DFT results

| crystal | space group | theory | remark | c-axis length [Å] | average distance from the Li site to its 4 nearest neighbors [Å] |
|---|---|---|---|---|---|
| hexagonal LiGaSSe | #187 | PBE+D3(BJ) | doubtful | 16.34 | 2.571 |